Calculated properties

Calculations on a neutral Si vacancy in naquite (iron monosilicide) (32-atom supercell, Si-rich conditions) with MACE-MPA-0 (machine-learned potential) yield a formation energy of 2.80 eV. With r2SCAN meta-GGA, we obtain for a neutral H self-interstitial in cotunnite-type calcium hydride (24-atom supercell, Ca-rich conditions) a formation energy of 2.85 eV. With GGA-PBE, we obtain for a neutral N vacancy (next to 1 Ge and 2 Si) in Ge3Si3N8 (space group R3) (28-atom cell, from the pure elements) a formation energy of 3.86 eV. With GGA-PBE, we obtain for a neutral O interstitial in Ge5SiN8 (space group R-3m) (28-atom cell, from the pure elements) a formation energy of 2.37 eV.